Simulation summary

Within r²SCAN, Zn₅CdS₄Te₂ [Cm] is found to have a formation energy per atom of -0.77 eV/atom.
TiZrZn₂ [P4mm] was studied in PET-OMAD-S (machine-learned potential), where its bulk elastic modulus equals 100 GPa.
Al₃PdCo₂ [P4/mmm] was studied in RPA@PBEsol (remark: doubtful: it includes the strain energy of another functional's geometry), where its formation energy per atom equals -0.62 eV/atom.
SnGaZn₄Y₆ [C2/m] was studied in PET-OMAD-S (machine-learned potential), where its lowest optical phonon frequency at Γ (imaginary shown as negative) equals 62.65 1/cm.